With rev-vdW-DF2, we obtain for δ-titanium(II) hydride in Fm-3m (remark: without LO-TO splitting) an ω_max(Γ) of 1325 1/cm.
With HSE06, we obtain for galena (lead monosulfide) in Fm-3m a calculated E_g^dir of 0.947 eV. Experimentally, it has a smallest direct gap of 0.41 eV (rocksalt, 300 K).
Calculations on 2H-gallium(III) antimonide (uniaxially strained by -0.5% along [11-20]) with PBEsol yield a volume per atom of 28.4 Å³ per atom.
Calculations on L12 Pt3Ga in Pm-3m with LDA (remark: without LO-TO splitting) yield an ω_max(Γ) of 203 1/cm.
With PBE, we obtain for ordered AlAs0.5Sb0.5 in R3m (under biaxial strain of -1% in the (11-20) plane) (remark: without LO-TO splitting) an ω_max(Γ) of 354 1/cm.
With PBE, we obtain for ordered Ta0.5Nb0.5As0.5P0.5 in Imm2 (under biaxial strain of -3% in the (001) plane) a longest center-to-vertex distance in the As coordination polyhedron of 2.615 Å and an out-of-plane strain normal to (001) of 3.189 %.
Calculations on CuTe in Fm-3m with rev-vdW-DF2 yield a B_0 of 77 GPa.
With PBE+D3(BJ), we obtain for VSnS4 in C2/m a volume per atom of 19.5 Å³ per atom.
With PBEsol, we obtain for In2GaAl3N6 in Cm (under biaxial strain of -0.75% in the (001) plane) a longest center-to-vertex distance in the N coordination polyhedron of 2.159 Å and an out-of-plane strain normal to (001) of 0.634 %.
With PBE, we obtain for fcc copper a density of electronic states g(E) within roughly 0.2 eV on either side of the Fermi level of 0.307 states/eV per atom, a mean Fermi speed of 10.77 10⁵ m/s, a Hill-averaged shear modulus G_H of 52.28 GPa, a Young's modulus E in the Hill approximation of 139.4 GPa, a single-crystal elastic constant C11 of 175.2 GPa and a single-crystal elastic constant C12 of 121.0 GPa. When it is measured, the shear modulus is 46 GPa (99.90% pure), the Young's modulus is 130 GPa (fcc), the C11 is 168.3 GPa (fcc) and the C12 is 121 GPa (single crystal, 300 K).
Calculations on CuBSe2 in Cm (external pressure of 5 GPa) with PBE+D3 yield a density of electronic states g(E) within roughly 0.2 eV on either side of the Fermi level of 0.376 states/eV per atom and a mean Fermi speed of 4.029 10⁵ m/s.
With LDA, we obtain for ordered SrHf0.5Zr0.5O3 in P4/mmm (remark: doubtful) a harmonic mean of the directional hole effective masses of 1.199 m_e.
Calculations on V5CN4 in R-3m (external pressure of 3 GPa) with r2SCAN yield a volume per atom of 8.6 Å³ per atom.
Calculations on Hf3Nb3C4 in P3m1 (external pressure of 7.5 GPa) with PBEsol yield a volume per atom of 13.4 Å³ per atom.
Calculations on wurtzite AlN in P63mc (+0.5% uniaxial strain along [0001]) with GW (G0W0@LDA) yield a calculated E_g^dir of 5.852 eV. Experimentally, unstrained AlN (2H, P63mc) has a band gap of 6.2 eV (direct).
Calculations on GeHfO4 in P21/m (uniaxially strained by +1.5% along [100]) with PBEsol (remark: doubtful: the cell may not be fully relaxed) yield a m_e* of 0.65 m_e.
With PBEsol, we obtain for In2Ga2PAs2Sb in Pmm2 (+1.6% uniaxial strain along [001]) a longest center-to-vertex distance in the As coordination polyhedron of 2.629 Å and a mean strain normal to the load axis of -0.539 %.
Calculations on MnFePd6 in P4/mmm (biaxially strained by +1.5% in the (001) plane, cell otherwise fixed) with PBEsol yield an average nearest-neighbour interatomic distance of 2.726 Å, a shortest Mn–neighbor distance in the first coordination shell of 2.748 Å and a longest center-to-vertex distance in the Mn coordination polyhedron of 2.754 Å.
Calculations on CaCdHg6S8 in P-42m (external pressure of 8 GPa) with PBE yield a volume per atom of 24.2 Å³ per atom.
With PET-MAD-S 1.6 (machine-learned potential), we obtain for HfTi2NbN4 in P4mm (under biaxial strain of +1.5% in the (100) plane) a volume per atom of 10.7 Å³ per atom.
Calculations on 19H-SiC in P3m1 (+2% biaxial strain in the (10-10) plane) with Vashishta (force field) yield a strain energy of 11.05 meV/atom and a half-trace of the in-plane stress tensor (compression negative) of 8.200 GPa.
With PBE, we obtain for SnSiO4 in P21 (at 3 GPa) a lattice parameter along the a axis of 5.109 Å, a b of 4.252 Å, a lattice constant c of 7.689 Å, a density of 4.191 g/cm3, an average nearest-neighbour interatomic distance of 1.750 Å and a shortest Si–neighbor distance in the first coordination shell of 1.624 Å.
Calculations on tetragonal silver indium disulfide with HSE06@PBE yield a calculated E_g^dir of 1.421 eV. As measured, AgInS2 (I-42d) has a band gap of 1.9 eV (chalcopyrite).
Calculations on LuMn6Sn4Ge2 in P6/mmm with PBE yield a volume per atom of 16.4 Å³ per atom.